Compound, Symmetry, Case, Theory, Remark, Result
CaAgSeCl, R-3m, -, HSE06+D3, -, lowest ω_opt(Γ) (< 0 if imaginary) 46.29 cm-1
Cd2Ge2AsP2Sb, C2, -, SG4, -, computed smallest direct gap 0.148 eV
ZrCuAg2 intermetallic, I4/mmm, -, MS2, -, computed band gap 0.00 eV
Ca2VAsO7, Cm, uniaxially strained by +1% along [100], mBEEF, -, E_strain 0.286 meV atom⁻¹; uniaxial normal stress (compression negative) 0.643 GPa
cesium strontium fluoride Cs2SrF4, I4/mmm, at 2 GPa, HSE06+BSE, -, lowest direct exciton binding energy 1.312 eV; photon energy of the first optically allowed exciton resonance 6.528 eV; n_BSE(589 nm) 1.591
yttrium gallium aluminum nitride YGaAl2N4, Pmm2, -, optB88-vdW, -, atomic volume 12.7 Å^3/atom
CdZnPb2Bi4, I-4, -, PBEsol, -, second-order elastic constant C33 46.49 GPa; second-order elastic constant C44 14.35 GPa; Poisson's ratio (Voigt–Reuss–Hill average) 0.367; polycrystalline longitudinal sound velocity 2.500 km/s; polycrystalline transverse sound velocity 1.146 km/s; elastic Debye temperature θ_D 115.2 K
magnesium indium oxide Mg3In2O6, R3m, -, LDA, doubtful: it includes the strain energy of another functional's geometry, E_form -2.25 eV atom⁻¹
In3GaSe3S, Cm, at 2 GPa, r2SCAN+D3(BJ), -, lowest ω_opt(Γ) (< 0 if imaginary) 45.23 cm-1
GaB2As3, Imm2, -, optB88-vdW, -, computed smallest direct gap 1.147 eV
TaRhCo intermetallic, P63/mmc, -, r²SCAN, -, atomic volume 13.7 Å^3/atom
MgPbTi2O6, Pmm2, -, PBEsol, -, E_form -2.62 eV atom⁻¹